Calculated properties

crystal  space group  system  experiment  method  remark  result
AlBN₂  P3m1  external pressure of 16 GPa  -  AM05  -  hole mass (harmonic mean over directions) 0.907 m_e
HfNF  F-43m  -  -  r2SCAN+D3(BJ)-ATM  doubtful  hole mass (harmonic mean over directions) 1.294 m_e
GaAl₃P₂As₂  P3m1  -  -  r2SCAN+D3(BJ)  -  hole mass (harmonic mean over directions) 0.284 m_e
Hf3SSe5  R3  +1% biaxial strain in the (0001) plane, other dimensions held  -  optB88-vdW  -  hole mass (harmonic mean over directions) 0.624 m_e; energy relative to the unstrained cell 2.283 meV/atom; mean in-plane stress, positive in tension 1.421 GPa
2H-Si  -  +2.4% [0001] uniaxial strain  unstrained Si (Fd-3m): hole mass 0.52 m_e  GGA-PBEsol  -  hole mass (harmonic mean over directions) 0.260 m_e; energy relative to the unstrained cell 6.941 meV/atom; uniaxial stress, positive in tension 4.602 GPa
T2-MgAl₂C₂  -  -  -  GLLB-SC  -  hole mass (harmonic mean over directions) 0.652 m_e
AlN  F4̄3m  -  -  GGA-PBE  doubtful  hole mass (harmonic mean over directions) 0.652 m_e
Sr₂TiSnO₆  Amm2  -  -  GGA-PBE  doubtful  hole mass (harmonic mean over directions) 1.196 m_e